compound; space group; functional; remark; formation energy [eV/atom]
hexagonal V2NbB6; P6/mmm, hexagonal; PET-OMAD-S (machine-learned potential); -; -0.76
tetragonal V2Ta2GeSi; P4mm, tetragonal; DFT (LDA); doubtful: it includes the strain energy of another functional's geometry; -0.50
rhombohedral AgK4RbSb2; R-3m, rhombohedral; SevenNet-0+D3(BJ) (machine-learned potential); -; -0.41
hexagonal VZrTaN3; P-6, hexagonal; SevenNet-0 (machine-learned potential); -; -1.01
monoclinic Al4GaInPd4; C2/m, monoclinic; DFT (r2SCAN); -; -0.68
tetragonal Pb4SSe2Te; P4/mmm, tetragonal; PET-MAD-S 1.6 (machine-learned potential); -; -0.62
Ba2Rh2Si3Ge3; C2; BEEF-vdW; -; -0.52
hexagonal AgLaAs; P63/mmc, hexagonal; DFT (r2SCAN); -; -0.92
trigonal Zn3HgMg2O6; P3m1, trigonal; TM; doubtful: it includes the strain energy of another functional's geometry; -1.62
hexagonal NbTiC2; P-6m2, hexagonal; PET-OMAD-S (machine-learned potential); -; -0.54
RbAlBr5Cl; P1; r2SCAN+D3(BJ)-ATM; doubtful: it includes the strain energy of another functional's geometry; -1.44
tetragonal Cu3YP; P4mm, tetragonal; rSCAN; -; -0.56